Cu2MnNi in I-4m2
functional: r²SCAN with spin–orbit coupling
MAE/V: 0.094 MJ/m³
magneto-crystalline anisotropy energy E_MCA: 0.014 meV per magnetic atom
magnetic anisotropy field H_K: 0.22 T
magnetic hardness parameter: 0.32
BH_max limit: 150 kJ/m³